Within LAK on r²SCAN geometries, an O atom (bonded to 3 In; 3.09 Å from the defect) at an O vacancy holding one H (charge +1; as H on metal; the missing O was bonded to 1 In and 2 Ga; nearest metals Ga at 1.5 Å, Ga at 2.0 Å, In at 2.5 Å, In at 3.2 Å and Ga at 3.6 Å) in InGaZnO4 (amorphous, quench rate = 3 K/ps) (remark: such values missed their lab check; a learned potential made the glass; includes a lasting rearrangement of the glass) is found to have a ¹⁷O quadrupole coupling constant (C_Q) of 3.70 MHz.